TiPtPdAu in I-4m2 | mBEEF | D(E) averaged from about 0.2 eV below to about 0.2 eV above E_F 0.371 states/eV per atom | mean Fermi speed 5.050 10⁵ m/s
epsilon-HFeO2 (100) surface in Pmn21, d_slab = 8.3 Å | GGA-PBEsol (remark: doubtful: the cell isn't fully relaxed) | D(E) averaged from about 0.2 eV below to about 0.2 eV above E_F 0.495 states/eV per atom | near-E_F spin polarization -12.15 %
SrAgCu2 in R3m, (11-20) surface, 4.3 Å film | LDA | D(E) averaged from about 0.2 eV below to about 0.2 eV above E_F 0.368 states/eV per atom
MgLaY, thin (100)-oriented layer, roughly 8 angstroms thick | r²SCAN | D(E) averaged from about 0.2 eV below to about 0.2 eV above E_F 1.200 states/eV per atom
Mn2Co3Ge in P-3m1, (10-10) surface, 6.9 Å film | HSE06 | D(E) averaged from about 0.2 eV below to about 0.2 eV above E_F 0.275 states/eV per atom | near-E_F spin polarization -1.51 % | maximum site-projected spin moment 4.110 μ_B
SrNiCu2 in R3m, (11-20) surface, 8.2 Å film | MS1 | D(E) averaged from about 0.2 eV below to about 0.2 eV above E_F 0.464 states/eV per atom
Au4CuGa in Cmmm | r²SCAN | D(E) averaged from about 0.2 eV below to about 0.2 eV above E_F 0.286 states/eV per atom
DyNiIn2 in Cmcm | LDA (VWN) | D(E) averaged from about 0.2 eV below to about 0.2 eV above E_F 4.691 states/eV per atom | near-E_F spin polarization -89.05 % | maximum site-projected spin moment 4.678 μ_B
NbFeNi2 in I4/mmm | r²SCAN | D(E) averaged from about 0.2 eV below to about 0.2 eV above E_F 0.603 states/eV per atom | mean Fermi speed 3.525 10⁵ m/s | near-E_F spin polarization -49.55 % | maximum site-projected spin moment 2.350 μ_B
Ca2Ga3Al in Cm | r²SCAN+D3(BJ) | D(E) averaged from about 0.2 eV below to about 0.2 eV above E_F 0.289 states/eV per atom
vanadyl molybdate (010) surface in Cm, d_slab = 9.3 Å | BLYP | D(E) averaged from about 0.2 eV below to about 0.2 eV above E_F 0.351 states/eV per atom
Hf2RuRh in Fm-3m, (110) surface, 9.1 Å film | BEEF-vdW | D(E) averaged from about 0.2 eV below to about 0.2 eV above E_F 0.577 states/eV per atom
Ru4Rh3 in P63/m, (0001) surface, 8.5 Å film | GGA-PBEsol | D(E) averaged from about 0.2 eV below to about 0.2 eV above E_F 1.346 states/eV per atom
monoclinic NiTi (001) surface, d_slab = 13.9 Å | HSE06 | D(E) averaged from about 0.2 eV below to about 0.2 eV above E_F 0.350 states/eV per atom
V4FeGe3 (101) surface in I4/mcm, d_slab = 8.5 Å | r²SCAN (remark: doubtful) | D(E) averaged from about 0.2 eV below to about 0.2 eV above E_F 0.561 states/eV per atom | near-E_F spin polarization -6.89 % | maximum site-projected spin moment 2.936 μ_B
TaNi2Al3 (110) surface in P4/mmm, d_slab = 8.1 Å | LDA | D(E) averaged from about 0.2 eV below to about 0.2 eV above E_F 0.612 states/eV per atom
L12 MnPd3 (111) surface, d_slab = 4.4 Å | HISS (remark: doubtful) | D(E) averaged from about 0.2 eV below to about 0.2 eV above E_F 0.323 states/eV per atom | near-E_F spin polarization -62.71 %
ordered ZrS1.25Se0.25Te0.5 in Pm, free-standing 2D crystal, 2L | LDA | D(E) averaged from about 0.2 eV below to about 0.2 eV above E_F 0.155 states/eV per atom
CoNi2Cu in I4/mmm, (100) surface, 5.2 Å film | r²SCAN | D(E) averaged from about 0.2 eV below to about 0.2 eV above E_F 0.898 states/eV per atom | near-E_F spin polarization -68.73 % | maximum site-projected spin moment 2.094 μ_B
Fe3Co5 in P3m1, (11-20) surface, 3.7 Å film | HSE06 | D(E) averaged from about 0.2 eV below to about 0.2 eV above E_F 0.223 states/eV per atom | near-E_F spin polarization -2.83 % | maximum site-projected spin moment 3.275 μ_B
Bi2InSbTe6, thin (010)-oriented layer, around 10 Å in thickness, indices relative to the ordered structure's axes | GGA-PBEsol | D(E) averaged from about 0.2 eV below to about 0.2 eV above E_F 0.588 states/eV per atom
SrMg4Ga2 in Cmmm, (100) surface, 11.3 Å film | r²SCAN | D(E) averaged from about 0.2 eV below to about 0.2 eV above E_F 0.509 states/eV per atom
AuInBi in P63mc | GGA-PBEsol | D(E) averaged from about 0.2 eV below to about 0.2 eV above E_F 0.461 states/eV per atom | G_Hill 6.96 GPa | polycrystalline Young's modulus (Hill) 20.17 GPa | elastic constant C11 75.55 GPa | elastic constant C12 66.24 GPa | elastic constant C13 57.69 GPa
PdCuSn2 in P-3m1 | N12 | D(E) averaged from about 0.2 eV below to about 0.2 eV above E_F 0.338 states/eV per atom | mean Fermi speed 10.31 10⁵ m/s
Ag3Al in P-6m2, (11-20) surface, 8.7 Å film | r²SCAN | D(E) averaged from about 0.2 eV below to about 0.2 eV above E_F 0.302 states/eV per atom
Fe3PtNi2, (110) film, about 7 Å thick (on the ordered crystal's own axes), with Ru for the outermost Fe | HISS | D(E) averaged from about 0.2 eV below to about 0.2 eV above E_F 0.303 states/eV per atom | near-E_F spin polarization -30.50 % | maximum site-projected spin moment 3.341 μ_B
HfZrMoZn (110) surface in P4mm, d_slab = 11.9 Å | GGA-PBEsol | D(E) averaged from about 0.2 eV below to about 0.2 eV above E_F 1.000 states/eV per atom
CeSn in P63/mmc, (10-10) surface, 11.3 Å film | r²SCAN (remark: doubtful) | D(E) averaged from about 0.2 eV below to about 0.2 eV above E_F 4.956 states/eV per atom
TaRhNiZn (100) surface in I-4m2, d_slab = 3.9 Å | GGA-PBEsol | D(E) averaged from about 0.2 eV below to about 0.2 eV above E_F 0.625 states/eV per atom
TiNb2Ru3 in P-3m1 | AM05 | D(E) averaged from about 0.2 eV below to about 0.2 eV above E_F 1.346 states/eV per atom
Au5Cu2 in C2/c, (110) surface, 8.9 Å film | GGA-PBEsol (remark: doubtful) | D(E) averaged from about 0.2 eV below to about 0.2 eV above E_F 0.264 states/eV per atom
GeSbTe3 in R3m | r²SCAN-L | D(E) averaged from about 0.2 eV below to about 0.2 eV above E_F 0.525 states/eV per atom